Crystal & Symmetry & Theory & Result & lab value \\
\hline
F$_{10}$Na$_4$Pa & P4/m & r2SCAN shifted to the HSE06 gap & refractive index at 589 nm (across c) 1.46; refractive index at 589 nm (along c) 1.60 & - \\
GeS$_2$Sc$_4$ & Cmcm & r2SCAN & states at the Fermi level 0.65 per eV per atom & - \\
OSrTeZn & P2$_1$2$_1$2$_1$ & r2SCAN & electrons per atom (filled shells, Zn 3d) 9.9; band centre from the valence band top (filled shells, Zn 3d) -6.08 eV; electrons per atom (filled shells, O 2p) 5.4; band centre from the valence band top (filled shells, O 2p) -2.81 eV; electrons per atom (filled shells, Te 5s) 1.9; band centre from the valence band top (filled shells, Te 5s) -10.17 eV & - \\
V5RuGa2 & P-4m2 & r2SCAN & magnetisation 0.030 T; spin polarisation at Fermi level -15 % & - \\
BiF$_7$Sr & P2$_1$/m & HSE06 & computed least direct gap 4.25 eV; computed band gap with spin-orbit coupling 4.29 eV; computed least direct gap with spin-orbit coupling 4.29 eV & - \\
TaCr2 & Fd-3m & r2SCAN & shear modulus 83.6 GPa; Young's modulus 227 GPa; Poisson ratio 0.35; density 11.6 g/cm³; hydrostatic bulk modulus 260 GPa; universal anisotropy index 0.15 & TaCr2 (phase not stated): density 11.23 g/cm³ (X-ray density) \\
BiFS & Pnma & HSE06 & computed band gap 2.68 eV & - \\
La$_8$P$_3$SbTe$_4$ & R-3m & r2SCAN+rVV10 & states at the Fermi level per eV per atom of its element (La 5d) 0.63; states at the Fermi level per eV per atom of its element (La 4f) 0.088; states at the Fermi level per eV per atom of its element (Sb 5s) 0.002; states at the Fermi level per eV per atom of its element (Sb 5p) 0.079; states at the Fermi level per eV per atom of its element (P 3p) 0.049; states at the Fermi level per eV per atom of its element (Te 5s) 0.002 & - \\
Eu2Ta2O7Cl2 & C2/m & r2SCAN & electrons per atom (filled shells, O 2p) 4.9; band centre from the valence band top (filled shells, O 2p) -2.44 eV; electrons per atom (filled shells, Cl 3p) 5.4; band centre from the valence band top (filled shells, Cl 3p) -1.56 eV & - \\
CeLa$_4$N$_5$ & I4 & r2SCAN & reflectance (450 nm) 27 %; reflectance (550 nm) 26 %; reflectance (633 nm) 23 %; reflectance (650 nm) 22 % & - \\
C$_{13}$H$_{22}$SSi$_2$ & P-1 & r2SCAN+rVV10 & formation energy -0.05 eV/atom & - \\
TeSO4 & Cc & r2SCAN & electron mass (at 6° from the normal to the bc plane) 0.54 m_e; electron mass (at 6° from c) 1.1 m_e; electron mass (along b) 3.9 m_e & - \\